Formula, Symmetry, Case, Functional, Remark, Isotropic ¹¹B hyperfine coupling constant [MHz], Dipolar hyperfine coupling T of ¹¹B (A∥ = a_iso + 2T) [MHz]
BN, #216, "oxygen–vacancy defect pair (O_N–V_N), charge +1, spin 1/2, about Cs symmetry, nucleus: B with 2 N at 1.56 Å and 1 B at 1.93 Å, with the most spin", DFT-HSE06, this charge is never the stable one; in a test radical the isotropic part was over 25% off the all-electron value, 23.3, 29.1